DFT results

## Y2Ir3AuSi4 in C222, neutral Va(Au) center, 40-atom host supercell, chemical potentials taken from the elemental phases
MACE-MPA-0 (machine-learned potential) results
energy of formation: 0.96 eV

## TiNi9Sb2 in P4/mmm, neutral Ti(Ni) center (site 4 of 4), 48-atom host supercell, chemical potentials taken from the elemental phases
OFR2 results
remark: doubtful: it includes the strain energy of another functional's geometry
energy of formation: 0.28 eV